Simulation summary

| crystal | case | theory | remark | result |
|---|---|---|---|---|
| isolated slab with 8 metal-atom layers built from bulk non-polar Pbcn HfO2 in the (011) orientation | hkl in the 4.9 × 5.7 × 5.2 Å cell setting, 2 H2O/38 Å² adsorbed on each face | one-shot HSE06 on r2SCAN+rVV10 orbitals and geometries | this method missed its lab check; sensitive to the arrangement of H; the k-mesh can miss a band edge | bulk-based ionization potential (IP) of the surface with higher E_vac 8.32 eV; IE from the bulk valence band edge (lower-E_vac face) 8.29 eV |
| a free-standing (001) film of 6 cation layers cut from polar orthorhombic (Pca21) ZrO2 | polar axis c, 1×2 cell, with 2 × (OH⁻ added on the positive face and H⁺ added on the negative face), doped with 2 Lu for Zr and 1 O vacancy per 53 Å² cell, dopants in the outermost cation layer at the polarization's negative face | r2SCAN+rVV10 | not checked against measurements; sensitive to the arrangement of H; the k-mesh can miss a band edge; 4f levels left out | ionization potential (IP) on the positive-polarization side 6.43 eV; ionization potential of the negatively polarized surface 6.34 eV; χ (P⁺ surface) 2.67 eV; χ (P⁻ surface) 2.58 eV; calculated energy band gap (counting any surface states) 3.8 eV |
| isolated slab with 6 metal-atom layers built from bulk P21/c ZrO2 in the (001) orientation | p(2×1), clean surfaces, 1 Ge on Zr sites per 54 Å², dopants in the top cation layer | r2SCAN+rVV10 | not checked against measurements; the k-mesh can miss a band edge | ionization energy of the surface near the dopants 7.88 eV; VBM depth below the far-side vacuum level 8.11 eV; surface electron affinity on the side of the slab closer to the dopants 3.62 eV; electron affinity of the far surface 3.85 eV; calculated energy band gap (counting any surface states) 4.3 eV |
| a free-standing (101) film of 6 cation layers cut from anatase (I41/amd) TiO2 | 2×1 cell, bare, doped with 1 Ba for Ti and 1 O vacancy per 39 Å² cell, dopants in the outermost cation layer | one-shot HSE06 on r2SCAN+rVV10 orbitals and geometries | not checked against measurements; the k-mesh can miss a band edge | ionization energy of the surface near the dopants 5.86 eV; VBM depth below the far-side vacuum level 8.37 eV |